- ZrGe2O6 [P-31m]: HSE06 computed band-gap energy 5.3 eV